Computed values

Q: What does r²SCAN+rVV10 give for an O vacancy near the interface of amorphous HfO₂ on monolayer WS₂ (4.2 Å into the amorphous HfO2 from interface 1, at a site bonded to 3 Hf) (remark: one site in one model; shallow levels aren't counted; a lower structure may be missing)?
A: The energetically favored charge state across the whole bandgap of monolayer (ML) WS₂ is 2 e.